amorphous Ga-Zn-O with Ga:Zn = 1:2, Ga atom (bonded to 4 O; 3.85 Å from the defect) at interstitial H (charge -1; as H on metal; nearest metals Zn at 1.6 Å, Ga at 2.9 Å, Zn at 3.0 Å, Zn at 3.2 Å and Ga at 3.4 Å) by r2SCAN meta-GGA (remark: such values missed their lab check; a learned potential made the glass; usually not the lowest form at this charge) => C_Q (e²qQ/h) of ⁷¹Ga -18.1 MHz, quadrupolar asymmetry parameter ηQ 0.88
gaseous AsBr, name: arsenic monobromide by binary-encounter-Bethe (BEB) theory on G0W0 levels//ωB97X-D3(BJ) (remark: this method missed its lab check) => maximum total ionisation cross section by electron impact 8.68 Å²
amorphous Ga2O3, Ga atom (with a share of the trapped electrons; neighbours O at 1.89, 1.90 and 1.91 Å; nearest metal Ga at 2.43 Å; 1.56 Å from the defect) at an O vacancy (charge 0; the missing O was bonded to 3 Ga; nearest metals Ga at 1.4 Å, Ga at 1.6 Å, Ga at 2.3 Å, Ga at 3.1 Å and Ga at 3.6 Å) by HSE06 on r2SCAN geometries (remark: such values missed their lab check; a learned potential made the glass) => C_Q (e²qQ/h) of ⁷¹Ga 29.1 MHz, quadrupolar asymmetry parameter ηQ 0.64
the gas-phase dissociative electron attachment e⁻ + PH(NEtMe)2 → P(NEtMe)2 + H⁻ by B2GP-PLYP-D3(BJ)//ωB97X-D3(BJ) (remark: not checked against measurements) => thermochemical onset at 0 K 2.64 eV
aqueous H2O2 oxidation, with NH3 participating, of the Ge–Si bond in a cluster mimicking SiGe (Ge(SiH3)3-SiH3), 3 additional explicit water molecules, 1 M preassociated etchant, stepwise oxidation by ωB97M-V/C-PCM//B3LYP-D4 (remark: this method missed its lab check) => G_rel of the reactant complex (RC) at 25 °C, with the infinitely separated reactants set to zero 38.7 kJ/mol, Gibbs free energy of the first transition state (Si-O bond formation) relative to the separated reactants at 25 °C 67.3 kJ/mol, Gibbs free energy of the first intermediate (bond intact) relative to the separated reactants at 25 °C 58.3 kJ/mol, Gibbs free energy of TS2 (Ge–Si bond cleavage) relative to the separated reactants at 25 °C 65.0 kJ/mol, ΔG(INT2) vs. separated reactants (bond broken, site left vacant, 25 °C) 40.3 kJ/mol, third-transition-state Gibbs energy measured from the separated reactants, for formation of the Ge-O bond and breaking of the O-O bond, 25 °C 70.2 kJ/mol
Pca2₁ HfO2 with Sr on 6.25% and Mo on 6.25% of the cation sites, zero pressure, single Hf28Sr2Mo2O64 SQS realization, uniform (no nucleation or domain walls) switching via Pbcm with through-plane O displacement past the cations by r2SCAN+rVV10 => average displacement of the anions with respect to the cations 0.713 Å, path-averaged Z* per anion -2.02 e
gaseous VOCl2, name: dichlorooxovanadium by G0W0@ωB97X-D3(BJ)//ωB97X-D3(BJ) (remark: not checked against measurements) => negative of the energy of occupied level 13 relative to vacuum, counted from the highest, degenerate levels grouped 29.2 eV
hydroxylated (0001) surface of α-Al2O3 with a bridging OH density of 15.3 nm⁻², V atom (in Cl2OV; bonded to O and 2 Cl, and to 3 O of the surface) of the adsorbed product of the step O-H* + VOCl3 → O-VOCl2* + HCl, adsorbate coverage of 0.73 per nm² by r2SCAN ΔSCF on r2SCAN+rVV10 geometries (remark: not checked against measurements; the product may have lower forms; less sure for a transition metal in a compound) => V 2p3/2 CLS, initial-state component, relative to V bonded to O and 3 Cl in VOCl3(g) -1.74 eV
alpha-quartz silicon(IV) oxide in P3221, Hf-Cu pair (Hf_{Si}–Cu_{i}), charge 0, spin 1/2, about C1 symmetry, nucleus: O with 1 Si at 1.59 Å and 1 Hf at 1.98 Å, 2.64 Å from the atom with the most spin by r2SCAN on HSE06 geometries (remark: this charge is never the stable one; in a test radical the isotropic part was over 25% off the all-electron value) => ¹⁷O Fermi contact term -44.7 MHz, ¹⁷O anisotropic HFCC A_aniso (A∥ = A_iso + 2A_aniso) -14.2 MHz
a-In–Ga–Zn–O with cation ratio In:Ga:Zn = 1:3:6, Zn atom (bonded to 4 O at 1.92 to 2.06 Å), no defects, quench #8 by r2SCAN with semicore states (remark: such values missed their lab check; a learned potential made the glass) => ⁶⁷Zn quadrupolar coupling constant C_Q -21.1 MHz
slab model of the orthorhombic Pca21 HfO2 (101) surface (free-standing, 8 cation layers), polar c axis, 1 O replaced with F (2 F per O) on each face of a 36 Å² surface cell by r2SCAN on r2SCAN+rVV10 geometries (remark: not checked against measurements; includes the effect of the field from its faces' net charge; the bare film is only metastable; it may have no barrier to the lower form; only metastable) => E_sub per substitution of 2 F for one O on the pristine slab, using HF and producing H2O (negative when energetically favoured) -3.379 eV
Si0.5Ge0.5(100)-(2×1), with one H on each dimer atom, band of the rock of CH3 bonded to C (mixed with the rock of CH2 bonded to C and N; one mode per cell) at the reacting site after the step Si-H* + Hf(NEtMe)4 → Si-Hf(NEtMe)3* + HNEtMe, 1.2 nm² cell by GGA-PBEsol (remark: one random arrangement of the alloy; the product may have lower forms) => harmonic vibrational frequency 762 cm^-1
Si-Si bond-breaking attack of HF2⁻(aq) on the Si(OH)3-SiH(SiH3)2 cluster model of silicon, 1 M etchant, 3 more waters treated explicitly, associative channel by PBE0-D3(BJ)/SMD//B3LYP-D4 (remark: this method missed its lab check) => free energy of the product complex with respect to the isolated reactants at 25 °C -79.9 kJ/mol
RuAl in Pm-3m, randomly placed Ge atoms on Al sites, 25.0 per 100 lattice sites, or 50% of the Al sites by GGA-PBEsol => typical Al–Al nearest-neighbor distance 2.92 Å, typical separation of Al from its nearest Ge neighbour 2.96 Å, typical separation of Al from its nearest Ru neighbour 2.56 Å, typical Ge–Ge nearest-neighbor distance 3.01 Å, typical separation of Ge from its nearest Ru neighbour 2.53 Å, typical Ru–Ru nearest-neighbor distance 2.93 Å
a 5-atom Mo cluster on bare monoclinic WO3(001), lowest form found, unreacted with the surface by r2SCAN+rVV10 (remark: this method missed its lab check; an atom lies within the surface; may include a change of the surface itself; includes the cost of raising sunken adatoms to the surface; rests on an intact structure that is metastable against reacting with the surface) => E_detach (one atom to an isolated adatom) -0.25 eV
hexagonal molybdenum monophosphide in P-6m2, V_P–F complex, F coordination: 6 Mo + 1 P, vacancy E_f included, F ref.: HF with H2 evolved, P ref.: pure element by r2SCAN meta-GGA (remark: not checked against measurements) => solution energy E_sol excluding zero-point energy 3.80 eV, ZPE-corrected solution energy 3.73 eV
hydrolysis of the Si–H bond of the silicon cluster model Si(SiH3)3-H in water, with 1 more explicit water, in pure H2O, direct path bypassing any adduct by ωB97M-V/SMD//B3LYP-D4 (remark: this method missed its lab check; the change with temperature is unreliable) => effective activation Gibbs energy at 80 °C (maximum rise above the lowest preceding minimum, reactants included) 183.2 kJ/mol, decadic logarithm of the Eyring–Polanyi rate per bond in s⁻¹ at 80 °C in neat water -14.2, effective activation Gibbs energy at 160 °C (maximum rise above the lowest preceding minimum, reactants included) 194.9 kJ/mol, decadic logarithm of the Eyring–Polanyi rate per bond in s⁻¹ at 160 °C in neat water -10.5
amorphous In-Ga-O with In:Ga = 2:1, Ga atom (bonded to 5 O; 3.63 Å from the defect) at an O vacancy holding one H (charge -1; as H on metal; the missing O was bonded to 2 In and 1 Ga; nearest metals Ga at 1.6 Å, In at 1.9 Å, In at 2.4 Å, In at 3.1 Å and Ga at 3.1 Å) by LAK on r2SCAN geometries (remark: such values missed their lab check; a learned potential made the glass; metals trap two of the electrons, and in HSE06 such forms are almost never as stable as charge +1; the sign means little, as η is near 1) => C_Q (e²qQ/h) of ⁷¹Ga 21.8 MHz
F-43m ZnTe with [I_Te] = 1.1×10²¹ cm⁻³ (6.25% of Te sites), non-SOC calculation, ordered array of charge-neutral dopants, undoped r2SCAN+rVV10 cell parameters by HSE06 on r2SCAN geometries (remark: not checked against measurements) => εF − εc for rigid undoped-host bands at matched electron concentration 0.731 eV, rigid-band density of states at the Fermi level of the undoped host at the same electron concentration 7.1e+21 per eV per cm³
wurtzite GaN with Sr on 8.33% of the cation sites and Zr on 8.33% of the cation sites, stress-free, one quasi-random Ga40Sr4Zr4N48 cell, single domain by HSE06 hybrid DFT (remark: the same calculation in r2SCAN+rVV10 missed its lab check) => piezoelectric modulus d33 4.5 pm/V, piezoelectric modulus d31 -2.1 pm/V, piezoelectric modulus d15 -3.9 pm/V, substrate-clamped piezoelectric response d33,f along c 3.06 pm/V
splitting of SiF3CH3* into co-products CH3* and SiF3* on the (111) face of platinum by r2SCAN+rVV10//rev-vdW-DF2 (remark: the same calculation in rev-vdW-DF2 missed its lab check) => forward barrier Ea,fwd, referenced to the adsorbed reactant 1.05 eV, transition-state energy relative to the gas-phase reactant 0.61 eV
ScCp2Cl adsorbed on Al/Sc-terminated Al3Sc(111) precovered with 3.4 CH3CH(CH2)CH3 per nm², 2.03 nm² cell by rev-vdW-DF2 => Bader charge on the adsorbate (net) -0.05 e, change in surface work function after adsorption -0.29 eV, maximum harmonic vibrational wavenumber of the adsorbate 3154 cm^-1
the reaction Rh(CH2CHCHCH2)* → Rh* + CH2CHCHCH2* on Rh(100) by harmonic transition-state theory on rev-vdW-DF2 (remark: this method missed its lab check on barriers) => decadic logarithm of the forward rate coefficient in s⁻¹ at 200 °C 9.5, decadic logarithm of the forward rate coefficient in s⁻¹ at 300 °C 10.1, decadic logarithm of the forward rate coefficient in s⁻¹ at 400 °C 10.4, log10 of the reverse reaction rate per site in s⁻¹ at unit coverages and 300 °C 8.8
Ga dangling bond (backed by three N) with added NH2 near the interface of Al2O3 on Al0.25Ga0.75N(0001), depth 0.8 Å in the Al0.25Ga0.75N, Ga-polar (0001) face against Al2O3, interface 1 by HISS (remark: one site in one model; the site was built around H, so may be tight; a lower structure may be missing; its depth differs with its charge; not checked against measurements) => NH2 binding energy (positive = bound) vs. the free radical, charge state +1 before and after 0.87 eV
Al(CH3)I2 on aluminum-terminated D0₂₃-structured ZrAl3(110) by rev-vdW-DF2 (remark: this method missed its lab check on binding energies; some starts fell apart, so it may be short-lived) => adsorption free energy in the harmonic approximation at 200 °C and 10 Pa -0.60 eV, adsorption free energy in the harmonic approximation at 300 °C and 10 Pa -0.31 eV, adsorption free energy in the harmonic approximation at 400 °C and 10 Pa -0.03 eV
amorphous In-Ga-O with In:Ga = 1:2, Ga atom (bonded to 4 O; 2.37 Å from the defect) at interstitial H (charge -1; as a hydroxyl; nearest metals Ga at 2.4 Å, Ga at 2.5 Å, Ga at 2.5 Å, In at 2.9 Å and Ga at 3.2 Å) by HSE06 on r2SCAN geometries (remark: such values missed their lab check; a learned potential made the glass; metals trap two of the electrons, and in HSE06 such forms are almost never as stable as charge +1) => C_Q (e²qQ/h) of ⁷¹Ga 22.2 MHz
clean Si(001)-2×1, band of the wag of GeH2 bonded to two Ge (one mode per cell) at the reacting site after the step Ge2H6(g) → Ge2H5* + H* (at the two atoms of one dimer (bare Ge and bare Ge)), 2.4 nm² cell by GGA-PBEsol (remark: not checked against measurements; the product may have lower forms) => IR intensity per cell with the field normal to the surface 3.9 km/mol
zincite (zinc monoxide), Cu-S pair (Cu_{Zn}–S_{O}), ground-state configuration in each charge state by HSE06 hybrid DFT (remark: its two charges lie on unlike sites or axes; a charge isn't stable at this strain; not checked against measurements) => ε(+2/+1) − E_VBM at ΔV/V = +1.5% (hydrostatic) 0.611 eV, thermodynamic transition level ε(+2/+1) relative to the valence band maximum under -2% biaxial strain in the (001) plane 0.461 eV, thermodynamic transition level ε(+2/+1) relative to the valence band maximum under +2% biaxial strain in the (001) plane 0.566 eV, (+2/+1) charge transition level above the VBM at -1% strain under uniaxial stress along [100], most favorable defect orientation 0.491 eV
orthorhombic antipolar Hf0.5Zr0.5O2 (space group No. 61, Pbca) containing aluminum on 12.5% and tungsten on 6.25% of its cation sites, zero pressure, one Hf13Zr13Al4W2O64 SQS by r2SCAN+rVV10 => average effective coordination number of Al 5.1, average bond length lav of Al 1.950 Å, average effective coordination number of Hf 6.8, average bond length lav of Hf 2.129 Å, average effective coordination number of Zr 6.7, average bond length lav of Zr 2.137 Å
tetragonal niobium monoarsenide in I41md, freestanding 2.95 nm thick membrane with (001) surface orientation, made, 20 atomic layers thick, inequivalent surfaces, Nb-terminated top covered by an ordered oxygen overlayer at 8.3 atoms nm⁻² by r2SCAN meta-GGA => density of states at the Fermi energy per conductor atom 0.165 states/(eV atom)
amorphous In-Ga-Zn oxide (In:Ga:Zn = 1:1:4), Zn atom (bonded to 4 O; 3.89 Å from the defect) at interstitial H (charge -1; as H on metal; nearest metals Zn at 1.7 Å, In at 2.0 Å, Zn at 2.8 Å, In at 3.3 Å and Zn at 3.4 Å) by r2SCAN meta-GGA (remark: such values missed their lab check; a learned potential made the glass; usually not the lowest form at this charge) => ⁶⁷Zn quadrupolar coupling constant C_Q 21.1 MHz, quadrupolar asymmetry parameter ηQ 0.59
cubic BN (F-43m) with Si on 3.12% of the B sites (2.7×10²¹ cm⁻³), periodic array of neutral dopants, at the undoped r2SCAN lattice, no spin-orbit coupling by LAK on r2SCAN geometries (remark: the same calculation in HSE06 missed its lab check) => calculated host band gap change from the same number of free electrons alone (jellium countercharge, no dopant atoms) -0.047 eV, optical effective mass m*_opt of the dopant-free host with as many extra electrons and a uniform neutralizing background 0.448 m_e, Drude plasma frequency of the pristine host with the same electron concentration and a uniform compensating background 2.86 eV